First-principles data

- oxygen-deficient HfO2 in the antipolar Pbca phase, with 1.56% of oxygen sites empty and no charge compensation, clamped to the polar phase's (001) plane at -2% biaxial strain, in its own lowest orientation, Hf32O63 cell: DFT-PBEsol (remark: not checked against measurements) shortest edge length of the pseudo-cubic unit cell 4.916 Å, middle pseudocubic lattice parameter 5.122 Å, longest cell edge in the pseudocubic setting 5.220 Å
- antipolar orthorhombic (Pbca) ZrO2 doped with 25 cat.% Sn, stress-free, one quasi-random Zr24Sn8O64 cell: r2SCAN+rVV10 (remark: not checked against measurements) shortest edge length of the pseudo-cubic unit cell 5.023 Å, middle pseudocubic lattice parameter 5.077 Å, longest cell edge in the pseudocubic setting 5.239 Å